Computed values

Task: estimate the r2SCAN with spin–orbit coupling result for Mn2Au6Zn in P42/mnm.
Answer: magnetocrystalline anisotropy constant 0.98 MJ/m³, magnetocrystalline anisotropy energy 0.45 meV per magnetic atom, magnetocrystalline anisotropy field μ₀H_A 3.6 T, κ (magnetic hardness) 1.61 and upper limit of the energy product 94 kJ/m³

Q: What does r2SCAN+rVV10 give for BaAg2GeSe2S2 in C2?
A: The vibrational contribution to the free energy at 600 K is -200 meV per atom and the vibrational contribution to the free energy at 1000 K is -467 meV per atom.

Q: What does r2SCAN+U give for Zn2VO4 in C2/m?
A: The 1D u_rms(Zn) at 0 K is 0.045 angstrom, the 1D u_rms(V) at 0 K is 0.040 angstrom and the 1D u_rms(O) at 0 K is 0.056 angstrom.

Q: What does r2SCAN+rVV10 shifted to the HSE06 gap give for C14H16N2O in P-1?
A: The constringence is 8.9.